Computed values

HSE06//r2SCAN+rVV10 gives the reaction H(g) → H(surface) on silicon (111) surface, initially bare with a (2×2) adatom and rest-atom structure, with 10.4 × 10¹⁴ H atoms/cm² adsorbed (lateral cell area of 1.53 nm²) (remark: r2SCAN+rVV10 missed its lab check on metals; a rebuilt layer, which a real surface needn't reach) an average ΔE of reaction over the coverage range from zero to the present coverage of -3.08 eV.
rev-vdW-DF2//r2SCAN+rVV10 predicts that the reaction 1/2 S2(g) → S(surface) on nickel (100) surface, bare before adsorption, with 8.3 × 10¹⁴ S atoms/cm² adsorbed (lateral cell area of 0.96 nm²) (remark: r2SCAN+rVV10 missed its lab check; its electronic state is in doubt) has an average ΔE of reaction over the coverage range from zero to the present coverage of -3.14 eV and a mean energy of reaction for raising the coverage from 4.2 per nm² to this value of -2.73 eV.
rev-vdW-DF2//r2SCAN+rVV10 predicts that the reaction H2O(g) → O(surface) + H2(g) on TiN (100) surface, bare before adsorption, with 22.4 × 10¹⁴ O atoms/cm² adsorbed (lateral cell area of 0.71 nm²) (remark: not checked against measurements; a rebuilt layer, which a real surface needn't reach; the slab may be too thin) has an average ΔE of reaction over the coverage range from zero to the present coverage of -0.45 eV.
rev-vdW-DF2//r2SCAN+rVV10 gives the reaction OH(surface) + 1/2 Cl2(g) → Cl(surface) + 1/2 O2(g) + 1/2 H2(g) on hydroxylated bixbyite In2O3(111), with 3.4 bridging OH per nm², after replacing 1.1 OH per nm² by Cl (lateral cell area of 1.78 nm²) (remark: not checked against measurements) an average ΔE of reaction over the coverage range from zero to the present coverage of 0.62 eV.
r2SCAN+rVV10 predicts that the reaction H(g) → H(surface) on initially bare Al(100), after adsorbing 25.1 H per nm² (1.27 nm² cell) (remark: this method missed its lab check; a rebuilt layer, which a real surface needn't reach) has an average ΔE of reaction over the coverage range from zero to the present coverage of -2.35 eV.
RPBE//r2SCAN+rVV10 predicts that the reaction 1/2 Br2(g) → Br(surface) on gold (100) surface, bare before adsorption, with 0.7 × 10¹⁴ Br atoms/cm² adsorbed (lateral cell area of 1.34 nm²) (remark: r2SCAN+rVV10 missed its lab check) has an average ΔE of reaction over the coverage range from zero to the present coverage of -0.81 eV.
rev-vdW-DF2//r2SCAN+rVV10 gives the reaction NH2(surface) + 1/2 F2(g) → F(surface) + 1/2 N2(g) + H2(g) on GaN(0001) with 75% of the surface Ga atoms terminated by NH2 and 25% by NH3, after replacement of 5.7 NH2/nm² with F (lateral cell area of 1.05 nm²) (remark: not checked against measurements; the polar slab has an unscreened field) an average ΔE of reaction over the coverage range from zero to the present coverage of -2.84 eV.
r2SCAN+rVV10 gives the reaction HF(g) → HF(surface, split or whole) on TiO2(101) (anatase, initially bare) after HF adsorption to a surface coverage of 5.2 per square nanometer (lateral cell area of 1.16 nm²) (remark: not checked against measurements) an average ΔE of reaction over the coverage range from zero to the present coverage of -1.40 eV and a mean energy of reaction for raising the coverage from 3.4 per nm² to this value of -1.45 eV.
r2SCAN+rVV10 gives the reaction HF(g) → F(surface) + 1/2 H2(g) on initially bare NiAl(110), after adsorbing 13.0 F per nm² (0.92 nm² cell) (remark: this method missed its lab check; a rebuilt layer, which a real surface needn't reach) an average ΔE of reaction over the coverage range from zero to the present coverage of -1.66 eV.
RPBE//r2SCAN+rVV10 predicts that the reaction 1/2 O2(g) → O(surface) on Cl-terminated Si0.5Ge0.5(100)-(2×1) (one Cl per dimer atom) after adsorption of 1.6 O atoms/nm² (lateral cell area of 1.23 nm²) (remark: r2SCAN+rVV10 missed its lab check on metals; a rebuilt layer, which a real surface needn't reach; one random arrangement of the alloy) has an average ΔE of reaction over the coverage range from zero to the present coverage of -2.99 eV and a mean energy of reaction for raising the coverage from 0.8 per nm² to this value of -2.99 eV.
r2SCAN+rVV10 predicts that the reaction 1/2 S2(g) → S(surface) on initially bare Mo(110), after adsorbing 10.7 S per nm² (0.84 nm² cell) (remark: this method missed its lab check) has an average ΔE of reaction over the coverage range from zero to the present coverage of -3.23 eV and a mean energy of reaction for raising the coverage from 7.2 per nm² to this value of -2.04 eV.
r2SCAN+rVV10 predicts that the reaction HF(g) → HF(surface, split or whole) on initially bare wurtzite ZnO(10-10) slab with 6.0 adsorbed HF per nm² (lateral cell area of 1.34 nm²) (remark: not checked against measurements; a rebuilt layer, which a real surface needn't reach) has an average ΔE of reaction over the coverage range from zero to the present coverage of -1.59 eV and a mean energy of reaction for raising the coverage from 4.5 per nm² to this value of -1.36 eV.
r2SCAN+rVV10 gives the reaction 1/2 F2(g) → F(surface) on copper (111) surface, bare before adsorption, with 13.7 × 10¹⁴ F atoms/cm² adsorbed (lateral cell area of 0.66 nm²) (remark: this method missed its lab check; a rebuilt layer, which a real surface needn't reach) an average ΔE of reaction over the coverage range from zero to the present coverage of -2.97 eV and a mean energy of reaction for raising the coverage from 9.1 per nm² to this value of -2.73 eV.
r2SCAN+rVV10 predicts that the reaction Cl(g) → Cl(surface) on ruthenium (0001) surface, bare before adsorption, with 11.9 × 10¹⁴ Cl atoms/cm² adsorbed (lateral cell area of 0.76 nm²) (remark: this method missed its lab check) has an average ΔE of reaction over the coverage range from zero to the present coverage of -3.36 eV.
HSE06//r2SCAN+rVV10 predicts that the reaction N(g) → N(surface) on Ge(100) slab with N surface coverage of 6.3 atoms per square nanometre, built from the bare p(2×2) surface with buckled dimers (lateral cell area of 1.28 nm²) (remark: r2SCAN+rVV10 missed its lab check on metals; a rebuilt layer, which a real surface needn't reach) has an average ΔE of reaction over the coverage range from zero to the present coverage of -4.58 eV.
rev-vdW-DF2//r2SCAN+rVV10 predicts that the reaction 1/2 O2(g) → O(surface) on tungsten (110) surface, bare before adsorption, with 10.6 × 10¹⁴ O atoms/cm² adsorbed (lateral cell area of 0.85 nm²) (remark: r2SCAN+rVV10 missed its lab check) has an average ΔE of reaction over the coverage range from zero to the present coverage of -4.21 eV and a mean energy of reaction for raising the coverage from 7.1 per nm² to this value of -3.94 eV.
RPBE//r2SCAN+rVV10 gives the reaction 1/2 H2(g) → H(surface) on iridium (111) surface, bare before adsorption, with 7.9 × 10¹⁴ H atoms/cm² adsorbed (lateral cell area of 0.76 nm²) (remark: r2SCAN+rVV10 missed its lab check) an average ΔE of reaction over the coverage range from zero to the present coverage of -0.31 eV and a mean energy of reaction for raising the coverage from 5.2 per nm² to this value of -0.23 eV.
HSE06//r2SCAN+rVV10 gives the reaction O(surface) + Cl2(g) → 2 Cl(surface) + 1/2 O2(g) on initially bare a-InGaZnO4 after replacement of 7.7 O/nm² with Cl (2 Cl per O replaced) (lateral cell area of 1.16 nm²) (remark: not checked against measurements; a rebuilt layer, which a real surface needn't reach; one patch of a glass that a learned potential made) an average ΔE of reaction over the coverage range from zero to the present coverage of -1.04 eV.
RPBE//r2SCAN+rVV10 gives the reaction OH(surface) + HCl(g) → Cl(surface) + H2O(g) on Cl-substituted, OH-terminated amorphous Al2O3 (rearranged, 3.6 OH nm⁻² replaced) (lateral cell area of 1.11 nm²) (remark: not checked against measurements; a rebuilt layer, which a real surface needn't reach; one patch of a glass that a learned potential made) an average ΔE of reaction over the coverage range from zero to the present coverage of -0.12 eV and a mean energy of reaction for raising the coverage from 1.8 per nm² to this value of -0.19 eV.
r2SCAN+rVV10 predicts that the reaction S(g) → S(surface) on RuAl (110) surface, bare before adsorption, with 1.0 × 10¹⁴ S atoms/cm² adsorbed (lateral cell area of 1.00 nm²) (remark: this method missed its lab check; r2SCAN+rVV10's magnetism here may be an artefact) has an average ΔE of reaction over the coverage range from zero to the present coverage of -5.47 eV.
rev-vdW-DF2//r2SCAN+rVV10 predicts that the reaction HF(g) → HF(surface, split or whole) on amorphous SiO2 with OH (rearranged, 2.8 HF adsorbed per nm²) (lateral cell area of 1.45 nm²) (remark: not checked against measurements; a rebuilt layer, which a real surface needn't reach; one patch of a glass that a learned potential made) has an average ΔE of reaction over the coverage range from zero to the present coverage of -0.90 eV and a mean energy of reaction for raising the coverage from 1.4 per nm² to this value of -0.85 eV.
rev-vdW-DF2//r2SCAN+rVV10 predicts that the reaction N(surface) + 3/2 F2(g) → 3 F(surface) + 1/2 N2(g) on reconstructed clean β-Si3N4(0001) surface after replacement of 0.7 N atoms per nm² with 3 F each (lateral cell area of 1.50 nm²) (remark: not checked against measurements; a rebuilt layer, which a real surface needn't reach; its edge-sharing tetrahedra may be unusually reactive) has an average ΔE of reaction over the coverage range from zero to the present coverage of -14.71 eV.
HSE06//r2SCAN+rVV10 gives the reaction S(surface) + HCl(g) + 1/2 H2(g) → Cl(surface) + H2S(g) on MoS2 monolayer with Cl on 1.4 S sites per nm² (lateral cell area of 1.40 nm²) (remark: not checked against measurements) an average ΔE of reaction over the coverage range from zero to the present coverage of 1.72 eV.
rev-vdW-DF2//r2SCAN+rVV10 predicts that the reaction HBr(g) → HBr(surface, split or whole) on initially bare monoclinic HfO2(-111), after adsorbing 0.8 HBr per nm² (1.31 nm² cell) (remark: not checked against measurements) has an average ΔE of reaction over the coverage range from zero to the present coverage of -1.98 eV.
HSE06//r2SCAN+rVV10 predicts that the reaction O(surface) + 2 HF(g) → 2 F(surface) + H2O(g) on reconstructed clean β-Ga2O3(010) surface after replacement of 2.9 O atoms per nm² with 2 F each (lateral cell area of 1.37 nm²) (remark: not checked against measurements; a rebuilt layer, which a real surface needn't reach) has an average ΔE of reaction over the coverage range from zero to the present coverage of -1.95 eV and a mean energy of reaction for raising the coverage from 0.7 per nm² to this value of -1.86 eV.
HSE06//r2SCAN+rVV10 predicts that the reaction OH(surface) + HF(g) → F(surface) + H2O(g) on hydroxylated rutile SnO2(110), with 4.7 terminal OH and 4.7 bridging OH per nm², after replacing 0.8 OH per nm² by F (lateral cell area of 1.29 nm²) (remark: not checked against measurements; sensitive to the slab's thickness) has an average ΔE of reaction over the coverage range from zero to the present coverage of -0.25 eV.
HSE06//r2SCAN+rVV10 gives the reaction H(g) → H(surface) on originally adsorbate-free diamond(100) with rows of non-buckled dimers in 2×1 order, with 15.8 H nm⁻² added by adsorption (lateral cell area of 1.01 nm²) (remark: r2SCAN+rVV10 missed its lab check on metals; r2SCAN+rVV10's magnetism here may be an artefact) an average ΔE of reaction over the coverage range from zero to the present coverage of -4.30 eV.
RPBE//r2SCAN+rVV10 predicts that the reaction Cl(g) → Cl(surface) on silver (111) surface, bare before adsorption, with 1.2 × 10¹⁴ Cl atoms/cm² adsorbed (lateral cell area of 0.86 nm²) (remark: r2SCAN+rVV10 missed its lab check) has an average ΔE of reaction over the coverage range from zero to the present coverage of -2.48 eV.
r2SCAN+rVV10 predicts that the reaction OH(surface) + 1/2 Br2(g) → Br(surface) + 1/2 O2(g) + 1/2 H2(g) on hydroxylated (0001) face of hexagonal-phase La2O3 in a rearranged configuration with OH, after exchanging 0.8 OH per square nanometer for bromine (lateral cell area of 1.20 nm²) (remark: not checked against measurements) has an average ΔE of reaction over the coverage range from zero to the present coverage of 0.28 eV.
rev-vdW-DF2//r2SCAN+rVV10 predicts that the reaction 1/2 Cl2(g) → Cl(surface) on rearranged form of bare C54-TiSi2(001), after adsorbing 5.1 Cl per nm² (lateral cell area of 1.57 nm²) (remark: not checked against measurements; a rebuilt layer, which a real surface needn't reach) has an average ΔE of reaction over the coverage range from zero to the present coverage of -2.68 eV and a mean energy of reaction for raising the coverage from 3.8 per nm² to this value of -2.67 eV.
RPBE//r2SCAN+rVV10 predicts that the reaction H(g) → H(surface) on platinum (111) surface, bare before adsorption, with 22.5 × 10¹⁴ H atoms/cm² adsorbed (lateral cell area of 0.80 nm²) (remark: r2SCAN+rVV10 missed its lab check; a rebuilt layer, which a real surface needn't reach; r2SCAN+rVV10's magnetism here may be an artefact) has an average ΔE of reaction over the coverage range from zero to the present coverage of -2.45 eV.
RPBE//r2SCAN+rVV10 gives the reaction HF(g) → F(surface) + 1/2 H2(g) on InP (110) surface, bare before adsorption, with 5.4 × 10¹⁴ F atoms/cm² adsorbed (lateral cell area of 1.47 nm²) (remark: r2SCAN+rVV10 missed its lab check on metals; a rebuilt layer, which a real surface needn't reach) an average ΔE of reaction over the coverage range from zero to the present coverage of -0.31 eV.